Q: What does r²SCAN give for Tm3Ru2Ge3 (Cmcm)?
A: The plasma frequency is 2.26 eV, the rms Fermi velocity is 3.23 ×10⁵ m/s, the resistivity times mean free path is 33.3 ×10⁻¹⁶ Ω m², the lowest plasma frequency is 1.76 eV, the highest plasma frequency is 2.90 eV and the resistivity times mean free path along best axis is 21.4 ×10⁻¹⁶ Ω m².